Ge substituting for Ga in LaGaOSe2 (Pca21) (1 in 8) was studied in GGA-PBEsol (remark: doubtful: the moment doesn't fit the electron count, so bands are partly filled on this k-mesh), where its net spin moment of the cell equals 0.777 μB and its largest spin moment on one atom equals 0.123 μB.

Mg3Zr4(001) (I4/mmm, #139) (16.9 Å slab) was studied in LDA, where its density of states within about 0.2 eV of the Fermi level equals 1.074 states/eV per atom.